Simulation summary

Ba3Pt8Sn in R3m; DFT-r2SCAN; mean atoms-in-molecules (AIM) basin volume for Ba 21.4 Å³; mean atoms-in-molecules (AIM) basin volume for Pt 20.5 Å³; mean atoms-in-molecules (AIM) basin volume for Sn 20.5 Å³